## ZnS (F-43m), diffusion of interstitial cobalt, zinc-blende, q = +1, unpaired electrons: 2
hybrid DFT (HSE06) results
ΔEm for 3D migration: 0.66 eV

## AgCa2Sr (010) surface (Cmcm), terminated by Sr over 2 Ca
DFT (r2SCAN) results
outward displacement of the outermost Sr atoms relative to the slab centre: -0.10 angstrom

## Al20V2Sc (Fd-3m), dilute solid solution of iron
DFT (r2SCAN) results
remark: it replaces Al
ΔH_soln (at solute saturation): 0.53 eV
ΔV on adding the solute: -6.2 Å³ per solute atom
solute magnetic moment: 2.2 μB

## monoclinic ZrO2 (P21/c), O vacancy, site 4e at 0.43 0.17 0.66
DD-RSH-CAM results
remark: further charges may be stable
E(+2/+1) - E_VBM: 4.34 eV
E_CBM - E(+2/+1): 1.93 eV
E(+1/0) - E_VBM: 4.80 eV
E_CBM - E(+1/0): 1.47 eV